First-principles data

r2SCAN gives an isolated [100] nanowire with a diameter of 0.83 nm, made of cubic TiN (titanium(III) nitride) in Fm-3m, No. 225 (wire stoichiometry Ti12N12, 24 atoms in the 1D unit cell) (remark: this method missed its lab check on elements' work functions) a Φ of 2.64 eV.
r²SCAN+rVV10 gives pseudomorphic Ru/Nb(110) (1 ML) an electron work function of 4.42 eV, a shortest distance between the first layer and substrate Nb atoms of 2.54 Å, an atoms-in-molecules (AIM) charge per atom of the first layer of -0.53 e, an absolute Hirshfeld spin moment per atom of the top layer of 0.84 μ_B and a d-band centre of the outermost atomic layer, referenced to the Fermi energy of -1.21 eV.
rev-vdW-DF2 gives CH3CH(CH2)CH3(ads) on RhAl(110), mixed Al–Rh termination (slab area 1.01 × 10⁻¹⁴ cm² per cell) (remark: lies above a mixture of thinner and denser layers in rev-vdW-DF2) a surface work function at 2.0 adsorbates/nm² of 4.48 eV and a q_Bader per adsorbate (average, 2.0 nm⁻²) of -0.22 e.
PBEsol on rescaled r²SCAN geometries gives a free-standing 0.62 nm thick (110) film of CoSi in P213 (12 atomic layers, both faces Si-terminated and cut 0.58 Å above the next Co/Si layer) (remark: this method missed its lab check on elements' work functions) a Φ of 5.06 eV.